DFT results

Al$_3$Te$_5$ (#58) by DFT (r2SCAN) -> cell volume per atom 33 Å³ per atom